PBEsol (partly with r2SCAN force constants) + T-matrix and Boltzmann transport predicts that a substitutional Y impurity at the Si site in β-carborundum (q = -1, n_def = 1 × 10²⁰ cm⁻³, no scattering by free carriers) (remark: the same calculation in r2SCAN missed its lab check on dopants that give free carriers; from a small supercell, whose images affect the defect strongly) has an avg. phonon-defect scattering rate (ΔM only, f = 2 THz) of 0.43 ns⁻¹, an avg. phonon-defect scattering rate (ΔM only, f = 3 THz) of 3.1 ns⁻¹, an avg. phonon-defect scattering rate (ΔM only, f = 4 THz) of 18 ns⁻¹, an avg. phonon-defect scattering rate (ΔM only, f = 6 THz) of 270 ns⁻¹, an avg. phonon-defect scattering rate (ΔM only, f = 8 THz) of 86 ns⁻¹ and an avg. phonon-defect scattering rate (ΔM only, f = 12 THz) of 56 ns⁻¹.
r²SCAN predicts that cleavage fracture on a (111) plane decorated with Mg_Rh substitutional defects in elemental rhodium (Rh) in Fm-3m (4.0 Mg atoms/nm² (1 per 4 primitive surface cells), charge-neutral supercell, cleaved between atomic layers 2.19 Å apart) has a traction at a rigid opening displacement of 2.2 Å of 5.06 GPa.
HSE predicts that a substitutional Ni impurity at the Hf site in m-hafnium(IV) oxide (charge +1, spin 1/2, about C1 symmetry, nucleus: Hf with 7 O at 2.03 to 2.40 Å, 2.4 Å from the atom with the most spin) (remark: hardly checked against measurements for such a metal; a lower, rearranged state exists; the ground state is unsure; the isotropic part lacks core polarization) has a ¹⁷⁷Hf A-tensor eigenvalue of smallest magnitude of -10.6 MHz, a principal component of A(¹⁷⁷Hf) with the second-largest magnitude of -11.1 MHz and a principal component of A(¹⁷⁷Hf) with the largest absolute value of -12.6 MHz.
r2SCAN with semicore states gives a Zn atom (bonded to 4 O at 1.92 to 2.07 Å) in InGaZnO4 in a low-density amorphous state at 4.75 g/cm³ (non-defective cell, melt-quench realization 8) (remark: such values missed their lab check; a learned potential made the glass) a C_Q (e²qQ/h) of ⁶⁷Zn of 24.5 MHz.
transition-state theory on CCSD(T)//PBE0-D3(BJ) predicts that the gas-phase reaction SiCl3(StBu) → SiCl3(SH) + Me2C=CH2 (remark: not checked against measurements) has a log10(k∞/s⁻¹) at 200 °C of -7.5, a log10(k∞/s⁻¹) at 300 °C of -3.7 and a log10(k∞/s⁻¹) at 400 °C of -1.1.
r²SCAN gives a B interstitial in diamond cubic elemental silicon in Fd-3m (ground-state structure at each charge state q) a relaxation volume at charge -1, Fermi level at the top of the valence band of 0.7 Å^3, a relaxation volume for q = -1, EF at the CBM of 3.5 Å^3, a lowest (most negative or least positive) strain derivative of the formation energy among defect orientations, (001) biaxial tension, charge state -1, Fermi level at the valence band maximum of -41 meV/%, a largest (most positive) strain derivative of the formation energy among defect orientations, (001) biaxial tension, charge state -1, Fermi level at the valence band maximum of 12 meV/%, a lowest slope of formation energy vs. tensile strain among defect orientations, uniaxial stress along [110], charge -1, Fermi level at the valence band maximum of -111 meV/% and an upper limit over orientations of the formation energy vs. tensile strain slope, uniaxial stress along [110], charge -1, Fermi energy at the valence band edge of 73 meV/%.
r2SCAN+rVV10 gives a surface Ir atom (bonded to H and 9 Ir, and to P of the adsorbate; 1.1 Å below the adsorbate-free surface's top heavy atom) beside reacted PH3 (split into HP (on Ir and O), OH (with O from the slab, with no bond to the surface) and H (on Ir)) on O-covered Ir(111) (0.25 ML, fcc sites, 2×2) (adsorbed at an areal density of 0.98/nm²) (remark: other products may be lower) a d_Ir-H of 1.72 Å, a shortest Ir-Ir bond distance of 2.69 Å, a maximum Ir–Ir bond length of 2.83 Å and a surface–adsorbate Ir–P bond length of 2.26 Å.
rev-vdW-DF2 predicts that an ordered monolayer of the alcohol C12H26O (R-OH → RO* + ½ H2, R = dodecyl) on (110) face of bare tungsten (coverage 3.54 molecules nm⁻², 1 per surface cell) (remark: this kind of calculation missed its lab check; such changes were mostly too negative) has a ΔΦ of -2.12 eV.
GGA-PBEsol predicts that a kink in the [001]-directed step bounding the (110) terrace of molybdenum (Mo) in Im-3m (non-reconstructed (10 5 -1) vicinal model, 7.8 Å between kinks, 6.6 Å terraces) has a decrease in kink formation energy upon structural relaxation of 47 meV and an additional missing neighbours per kink compared with the unkinked step (within 3.25 Å) of 1.
ωB97M-V//PBE0-D3(BJ) predicts that the gas-phase reaction SnMe3(OSiMe3) → SnMe3 + OSiMe3 (remark: not checked against measurements) has a bond dissociation energy at 298 K (as an enthalpy) of 421.6 kJ/mol, a ΔrG (298 K, 1 bar) of 368 kJ/mol, a ΔrG (500 K, 1 bar) of 330 kJ/mol and a ΔrG (700 K, 1 bar) of 291 kJ/mol.
r2SCAN+rVV10 predicts that bare rutile TiO2(110) (remark: this level lies at the slab's back; a thin slab's edges, which may be those of its other face) has a vacuum-aligned VBM energy of -7.53 eV.
HSE gives a substitutional Pt impurity at the Si site in beta-trisilicon tetranitride (q = -3, S = 1/2, approximately C1 symmetry) a total spin population on the N atoms of 0.33 electrons, a total spin population on the Pt atoms of 0.60 electrons and a total spin population on the Si atoms of 0.07 electrons.
HSE gives (Hf_MoV_Te) pair in suspended monolayer 2H-MoTe2 (remark: not checked against measurements) a binding energy of the complex (neutral defects, isolated defects minus complex) of 0.35 eV.
r²SCAN predicts that amorphous In-Ga-Sn-Zn oxide (In:Ga:Sn:Zn = 2:1:1:2) (remark: a learned potential made the glass; not checked against measurements) has an average Bader charge of In of 1.95 e, an average Bader charge of Ga of 1.94 e, an average Bader charge of Sn of 2.53 e, an average Bader charge of Zn of 1.32 e and an average Bader charge of O of -1.30 e.
LAK ΔSCF on r2SCAN geometries predicts that a Ga atom (neighbours O at 1.77, 1.86, 1.87 and 1.88 Å; nearest metal Zn at 3.03 Å) in a-In–Ga–Zn–O with cation ratio In:Ga:Zn = 5:1:3 (non-defective cell, melt-quench realization 2) (remark: not checked against measurements; a learned potential made the glass) has a Ga 2p core-level shift (CLS) from the mean Ga binding energy in the pristine film of 0.00 eV.
r2SCAN+rVV10 predicts that a Ru interstitial in B3 aluminium antimonide has a Q_Bader(Ru), q = +2 of -0.51 e, a Q_Bader(Ru), q = +1 of -0.65 e, a Q_Bader(Ru), q = 0 of -0.72 e and a Q_Bader(Ru), q = -2 of -1.94 e.
scalar-relativistic r2SCAN predicts that a free pair of neutral beryllium and argon atoms (lowest electronic state identified) has a relative energy E_rel of the second-lowest vs. the lowest electronic configuration found at 1.3 Å of 0.80 eV, a relative energy E_rel of the second-lowest vs. the lowest electronic configuration found at 1.4 Å of 0.71 eV, a relative energy E_rel of the second-lowest vs. the lowest electronic configuration found at 1.5 Å of 0.67 eV, a relative energy E_rel of the second-lowest vs. the lowest electronic configuration found at 1.6 Å of 0.69 eV and a relative energy E_rel of the second-lowest vs. the lowest electronic configuration found at 1.8 Å of 0.83 eV.
transition-state theory on HSE06-D3(BJ)//r2SCAN+rVV10 predicts that pyridine adsorbed on methylated a-SiO2 (SiOCH model) with 2.8 Si-CH3 and 1.4 OH per nm² (1.45 nm² periodic slab model) (remark: not checked against measurements; one patch of a glass that a learned potential made; the slab may have a lower form) has an Arrhenius Ea for molecular desorption at 250 °C of 0.82 eV, a log10 of the molecular desorption rate constant in s⁻¹ at 150 °C of 6.7, a log10 of the molecular desorption rate constant in s⁻¹ at 250 °C of 8.6, a log10 of the molecular desorption rate constant in s⁻¹ at 350 °C of 9.9 and a log10 of the molecular desorption rate constant in s⁻¹ at 450 °C of 10.8.
HSE06 on r2SCAN geometries predicts that an O atom (of a hydroxyl; neighbours Zn at 2.05 Å (which has 4 O), Zn at 2.05 Å (4 O), Zn at 2.15 Å (4 O); H at 0.987 Å; 0.99 Å from the defect) at interstitial H (charge +1; as a hydroxyl; nearest metals Zn at 2.5 Å, Zn at 2.5 Å, Zn at 2.6 Å, Zn at 2.7 Å and Ga at 3.2 Å) in amorphous In-Ga-Zn oxide (In:Ga:Zn = 1:1:4) (remark: such values missed their lab check; a learned potential made the glass) has a ¹⁷O quadrupole coupling C_Q (eQV_zz/h) of -4.89 MHz and an electric field gradient asymmetry parameter of 0.33.
PBEsol on r2SCAN geometries gives Mg substituted at the W position in non-crystalline W2C (arithmetic mean over sites) (remark: not checked against measurements; a learned potential made the glass; only 1 site gave a value; sites were chosen for an easy hop of the host's atom) an Em into a neighbouring V_W of 0.37 eV and an activation energy of the vacancy hop relative to that of W itself (difference in barriers minus vacancy binding) of 0.00 eV.
ωB97M-V/C-PCM//B3LYP-D4 gives Si–N bond cleavage by aqueous HF2⁻ in the silicon nitride cluster model Si(NH2)3-NHSiH3 (3 extra explicit H2O, [etchant] = 1 M, associative pathway) (remark: this method missed its lab check) a ΔG‡ of TS4 (Si–N bond scission) measured from the separated reactants at 25 °C of 28.1 kJ/mol and a Gibbs free energy of the product complex relative to the separated reactants at 25 °C of -19.8 kJ/mol.
ωB97M-V/C-PCM//B3LYP-D4 with no outer waters and a literature proton hydration energy predicts that the loss of H⁺ from [Au(OH)(H2O)3]²⁺ to form [Au(OH)2(H2O)2]⁺ in aqueous solution (remark: the same calculation in ωB97M-V/SMD missed its lab check) has a pKa value at 25 °C of -19.8.
one-shot HSE06 on r2SCAN+rVV10 orbitals and geometries predicts that a substrate-free Hf0.5Zr0.5O2 film with a thickness of 6 cation layers, cut parallel to the (001) plane of the polar Pca21 crystal (polar axis along c, alternating Hf and Zr planes, clean surfaces labeled by the as-cut polarization) (remark: not checked against measurements) has a parent bulk phase energy with the monoclinic (P21/c) bulk set to zero of 66.7 meV per cation.
LAK + Landauer transport predicts that O guest atoms at the symmetric (10-12)[1-210] tilt boundary of hcp Ru (interstitial occupancy, solute areal density of 5.84×10¹⁴ cm⁻²) (remark: the same calculation in r2SCAN missed its lab check on pure metals' clean boundaries) has a solute-induced increase in specific grain boundary resistance of 0.22 fΩ m², a RA of 0.769 fΩ m², a mean reflection coefficient for electrons of 57.3 % and a Landauer conductance per unit area of 0.7455 ×10¹⁵ S/m².
HSE gives the nitrogen-on-oxygen substitutional defect in amorphous indium-gallium-zinc oxide (In:Ga:Zn molar ratio of 3:2:1) (at an O position whose bonds measured 1.85 and 1.97 Å to Ga and 2.25 and 2.63 Å to In before the defect was created) (remark: a learned potential made the glass; not checked against measurements, and a related check on crystals missed; a single hole may be bound too weakly; one site in one model; includes a lasting rearrangement of the glass) an effective electron correlation energy (U) of -0.03 eV.
HSE gives S_int inside the layer in free-standing TiS3 monolayer (remark: the same atoms are lower as another defect; not checked against measurements) an E_f^0 referenced to α-sulfur of 2.40 eV, a defect formation energy in the neutral charge state, Ti-rich limit of 3.89 eV and a defect formation energy in the neutral charge state, S-rich limit of 2.40 eV.
r²SCAN gives an O atom (bonded to 1 In and 3 Zn; 2.79 Å from the defect) at an O vacancy holding two H (charge 0; as two H on metals; the missing O was bonded to 1 In, 1 Ga and 1 Zn; nearest metals Zn at 1.9 Å, Ga at 1.9 Å, In at 2.3 Å, Zn at 3.4 Å and Zn at 3.5 Å) in amorphous In-Ga-Zn oxide (In:Ga:Zn = 5:1:6) (remark: not checked against measurements; a learned potential made the glass; with the core hole its sign may differ) an initial-state oxygen 1s core-electron binding energy minus its mean value in the film without defects of 0.13 eV and a defect-induced initial-state shift in the O 1s binding energy of the same atom of -0.09 eV.
rev-vdW-DF2//r2SCAN+rVV10 gives the removal of one surface atom as GeCl2(g) on clean p(2×2)-reconstructed Ge(100) surface with asymmetric (buckled) dimers after uptake of 1.6 Cl atoms/nm² (in-plane supercell area: 1.28 nm2) (remark: not checked against measurements; an upper bound) a lowest removal energy found among the sites, with any ligands supplied by the surface of 2.89 eV.
r2SCAN-D4//rev-vdW-DF2 gives solid Ga2(tmeda)(Me)6 (P21/c phase, molecular solid, 2 formula units in each primitive cell) (remark: the same calculation in rev-vdW-DF2 missed its lab check on differences between like compounds) an electronic energy change on sublimation (no vibrational terms) of 116.5 kJ/mol, a solid-to-gas enthalpy change at 298 K of 110.1 kJ/mol and a D4 term of the sublimation energy excluding zero-point and thermal effects of 68.7 kJ/mol.
unimolecular rate theory on r2SCAN-D4//PBE0-D3(BJ) gives gaseous Al(CH2CHCH2)I2 (10 Pa in 100 Pa N2) (remark: the same calculation in ωB97M-V missed its lab check on main-group rates) a log₁₀ of the overall single-step unimolecular decomposition rate (s⁻¹) at 100 °C of -11.5, a log₁₀ of the overall single-step unimolecular decomposition rate (s⁻¹) at 200 °C of -6.2, a log₁₀ of the overall single-step unimolecular decomposition rate (s⁻¹) at 300 °C of -2.5, a log₁₀ of the overall single-step unimolecular decomposition rate (s⁻¹) at 400 °C of 0.2 and a temperature needed for one-step unimolecular decomposition at a total rate of 0.01 s⁻¹ of 315 °C.
rev-vdW-DF2//r2SCAN+rVV10 predicts that tricarbonyl(trimethylenemethane)ruthenium adsorbed on a full inhibitor layer of 3-hexyne (bound by hexyne → C6H9* + H*; 2.6 per nm²) on bare C54-TiSi2(001) (1.57 nm² cell) (remark: not checked against measurements; the slab has a lower form) has an E_ads of the molecule (negative = bound) of -0.32 eV.
scalar-relativistic CCSD(T) gives an isolated pair of neutral Zr and Tc atoms (lowest electronic state found, head-on collision, by centre-of-mass energy) (remark: not checked against measurements) a minimum internuclear distance at a collision energy of 30 eV of 1.325 Å, a minimum internuclear distance at a collision energy of 100 eV of 1.113 Å, a minimum internuclear distance at a collision energy of 300 eV of 0.903 Å and a minimum internuclear distance at a collision energy of 1000 eV of 0.666 Å.